First-principles data

tetragonal CeAg2Ga2 in I4/mmm, at the lattice parameters of CeIr2Ga2
functional: PBEsol
remark: doubtful
near-Fermi-level density of states (DOS, window half-width ≈ 0.2 eV): 1.228 states/eV per atom
spin polarization near EF: 37.04 %

trigonal NbWSSe3 in P3m1, (0001) in-plane biaxial strain of +1%
functional: PBE+D3(BJ)
near-Fermi-level density of states (DOS, window half-width ≈ 0.2 eV): 0.456 states/eV per atom

hexagonal NbMo2CN2 in P-6m2, (11-20) in-plane biaxial strain of +1%
functional: LDA
near-Fermi-level density of states (DOS, window half-width ≈ 0.2 eV): 0.298 states/eV per atom

orthorhombic CuSn4 in Ccce, -3% [010] uniaxial strain, lateral dimensions fixed
functional: WC
remark: doubtful
near-Fermi-level density of states (DOS, window half-width ≈ 0.2 eV): 0.444 states/eV per atom